AuAg<sub>7</sub> [#25] by MACE-MPA-0 (machine-learned potential) => shear modulus (Hill average) 27.54 GPa, Young's modulus (Hill average) 74.49 GPa
AlOI [#59] by PET-OMAD-S+D3(BJ) (machine-learned potential) => shear modulus (Hill average) 30.80 GPa, Young's modulus (Hill average) 77.42 GPa, Poisson's ratio (Hill average) 0.257